Within HSEsol, OsAl2 (I4/mmm) is found to have a cell volume per atom of 13.5 Å³ per atom.
Within r2SCAN, Y$_{4}$Rh$_{7}$As$_{6}$ (Im$\bar{3}$m, cubic) is found to have a cell volume per atom of 17.2 Å³ per atom.
LaRhIn (P-62m) (no spin) was studied in r2SCAN, where its cell volume per atom equals 23.2 Å³ per atom.
Within r2SCAN+rVV10, SnP$_{2}$Se$_{6}$ (R3, rhombohedral) is found to have a cell volume per atom of 26.0 Å³ per atom.
YU$_{2}$O$_{6}$ (Immm, orthorhombic) was studied in r2SCAN, where its cell volume per atom equals 12.9 Å³ per atom.
RbTbO$_{2}$ (R$\bar{3}$m, rhombohedral) was studied in r2SCAN+rVV10, where its cell volume per atom equals 17.1 Å³ per atom.
Within r2SCAN, MnZnSb (P2$_{1}$/m, monoclinic) is found to have a cell volume per atom of 18.9 Å³ per atom.
Within r2SCAN, ScMgCo4B4 (P4/mmm) is found to have a cell volume per atom of 9.9 Å³ per atom.